crystal, symmetry, functional, result
Ba1 O6 Pd1 Te1, P312, r²SCAN, B0 100 GPa
intermetallic Sr3Cu4Ga2, C2/m, r²SCAN, shear modulus G 23.6 GPa; modulus of elasticity in tension 61.2 GPa; Poisson ratio 0.29; volumetric mass density 5.47 g cm⁻³; bulk modulus B 48.8 GPa; universal elastic anisotropy (AU) 1.6
calcium hafnium platinum germanide Ca2HfPt4Ge3, P-4m2, r²SCAN, shear modulus G 33.5 GPa; modulus of elasticity in tension 91.9 GPa; Poisson ratio 0.37; volumetric mass density 10.9 g cm⁻³; bulk modulus B 115 GPa; universal elastic anisotropy (AU) 0.58
strontium manganese arsenide Sr2MnAs2, Cmc21, r2SCAN+rVV10, energy above the convex hull 30 meV atom⁻¹; crystal binding energy relative to isolated atoms 3.85 eV per atom; volumetric mass density 4.59 g cm⁻³
Lu2GeBr2, R-3m, HSE, calculated bandgap energy 0.52 eV
Li2GeO3, Cmc21, r²SCAN, "hole eff. mass (a direction) 2.9 mₑ; m*h,∥c 3.2 mₑ; hole effective mass along b 8.1 mₑ"
Ag3Au8In, P2/m, r²SCAN, In 5p PDOS per atom integrated over occupied states 2.5; centroid of the occupied In 5p PDOS (EF = 0) -4.17 eV
TiCd, P4/nmm, r²SCAN, average Ti Bader charge 0.43 e; average Cd Bader charge -0.40 e